an O vacancy with added 2 F near the interface of HfO2 on GaN(0001), 0.8 Å into the amorphous HfO2 from interface 1, the Ga face, (0001), of GaN against HfO2 by HSE06 (remark: one site in one model; includes a wider rearrangement of the stack; a lower structure may be missing; not checked against measurements) -> binding energy (positive if bound) relative to 2 separate atoms of interstitial F 4.2 Å into the amorphous HfO2 (Fermi level at the VBM of GaN) 3.08 eV, binding energy (positive if bound) relative to 2 separate atoms of interstitial F 4.2 Å into the amorphous HfO2 (Fermi level at mid-gap of GaN) 3.08 eV